Simulation summary

We ran RPBE//rev-vdW-DF2 on the reaction Si3H8* + F* → SiH3SiH2SiH2* + HF* on Si-terminated Mo3Si(110) precovered with 14.8 F per nm² (1.35 nm² cell) (remark: the surface itself rearranges; the layer rearranges into a lower form than its reference; it may split as it lands; the layer has a lower arrangement that the search missed; the barrier may be too high, as the path starts above the reactants' lowest state; the layer rearranges into a higher form than its reference, and a lower one may exist; may include a further rebuilding of the surface) and found that its E_act vs. separately adsorbed reactants is 3.69 eV.
We ran RPBE//rev-vdW-DF2 on the reaction TiCpCl3* + H* → TiCpCl2* + HCl* on Si-terminated C54-TiSi2(111) precovered with 13.9 H per nm² (supercell area of 1.36 nm²) (remark: the surface itself rearranges; may include a further rebuilding of the surface) and found that its E_act vs. separately adsorbed reactants is 1.51 eV.